Calculated properties

Calculations on a perovskite-type BaTiO3/BaZrO3 superlattice with (001) interfaces (2:2 cation layers per repeat, no external stress) with r2SCAN+rVV10 (remark: not checked against measurements) yield a formation energy relative to 0.5 perovskite BaTiO3 + 0.5 perovskite BaZrO3 of 31.2 meV per formula unit.